[r²SCAN+U] double perovskite Sr2FeOsO6: volume = 12.2 Å³/atom
[r²SCAN+U] Mo2O3 (dimolybdenum trioxide) [R-3c]: volume = 11.8 Å³/atom
[r²SCAN+rVV10] CsSmSe2 [R-3m]: volume = 33.2 Å³/atom
[DFT-r2SCAN] LaMgNiN3 [P-1]: volume = 15.2 Å³/atom
[DFT-HSE06] CaNiScO4 [P2/c]: volume = 12.6 Å³/atom
[DFT-r2SCAN] SrLa3SbSe4 [P2/m]: volume = 34.5 Å³/atom
[r²SCAN+rVV10] V3Si4O10F2 [C2/m]: volume = 11.9 Å³/atom
[r²SCAN+rVV10] BiAuO(SO4) [P-1]: volume = 14.3 Å³/atom
[r²SCAN+U] NiGeWO6 [Pbcn]: volume = 10.1 Å³/atom
[r²SCAN+U] TiTcO4 [P2/c]: volume = 10.6 Å³/atom
[DFT-r2SCAN] YScF6 [Pmn21]: volume = 11.4 Å³/atom
[r²SCAN+rVV10] CoPt2IrTe6 [P-3m1]: volume = 23.4 Å³/atom
[DFT-r2SCAN] Ca7Ni13 [Cmcm]: volume = 15.7 Å³/atom
[r²SCAN+rVV10] ZnAu3GaSe4 [Cm]: volume = 22.6 Å³/atom
[DFT-r2SCAN] Al2Ge3N4 [P21]: volume = 13.3 Å³/atom
[DFT-r2SCAN] InTiN2 [R-3m]: volume = 11.2 Å³/atom
[r²SCAN+U] CuF [P3121]: volume = 12.2 Å³/atom
[DFT-r2SCAN] AgZrO3 [I4/mmm]: volume = 12.2 Å³/atom
[DFT-r2SCAN] Pt2Au2ZrO5 [C2/m]: volume = 14.4 Å³/atom
[r²SCAN+rVV10] GaSnSb [P63mc]: volume = 30.6 Å³/atom
[r²SCAN+rVV10] NbAs3O3 [P-1], spin polarization neglected: volume = 16.9 Å³/atom
[r²SCAN+rVV10] RuPoBr6 [P2/c]: volume = 31.0 Å³/atom
[DFT-r2SCAN] NiPd2Cu [P4/mmm]: volume = 13.1 Å³/atom
[DFT-r2SCAN] LaCoHf2N4 [P-3m1]: volume = 14.1 Å³/atom
[DFT-r2SCAN] Li2TaO3 [Ama2]: volume = 9.2 Å³/atom
[r²SCAN+U] NaCaFeO2F2 [P4/nmm]: volume = 12.7 Å³/atom
[r²SCAN+U] CuMg3Ni2O6 [Cm]: volume = 9.3 Å³/atom
[DFT-r2SCAN] Ga4Ge3 [C2/m]: volume = 21.1 Å³/atom
[DFT-r2SCAN] Zr2RuO6 [P21/c]: volume = 11.5 Å³/atom
[DFT-r2SCAN] Fe2BeSi [I4/mmm]: volume = 9.9 Å³/atom
[DFT-r2SCAN] Li3HTeO5 [P-1]: volume = 9.3 Å³/atom
[DFT-r2SCAN] MnFe2 [Fd-3m]: volume = 13.0 Å³/atom